{"formula": "SiH2Cl2 adsorbed on fluorinated wurtzite ZnO(10-10), with 11.9 F per nm²", "case": "coverage 0.75 per nm², intact", "xc": "RPBE-D3//r²SCAN+rVV10", "remark": "not checked against measurements; the surface is metastable, as it has a lower form; at best metastable, as a reacted form is lower in r2SCAN+rVV10", "adsorption energy (negative if bound) [eV]": -0.33}
{"formula": "CH3I(ads) on CoSi(100) with Co/Si termination", "xc": "RPBE//rev-vdW-DF2", "remark": "the same calculation in rev-vdW-DF2 missed its lab check", "adsorption energy E_ads (negative = bound) [eV]": -0.37, "formation energy taking CH4(g), HI(g) and H2(g) as reference states [eV]": 0.37}
{"formula": "SiH3F adsorbed on the Si-terminated (10-11) surface of hexagonal MoSi2", "xc": "RPBE//rev-vdW-DF2", "remark": "the same calculation in rev-vdW-DF2 missed its lab check", "adsorption energy E_ads (negative = bound) [eV]": 0.10, "formation energy taking HF(g), SiH4(g) and H2(g) as reference states [eV]": -0.87}
{"formula": "trisilylamine adsorbed on Si(100)-(2×1), with one OH and one H on each dimer, and every OH on the same side of the row", "case": "intact molecule, surface coverage 0.85 nm^-2", "xc": "r²SCAN+rVV10", "remark": "not checked against measurements", "adsorption energy (negative if bound) [eV]": -0.59}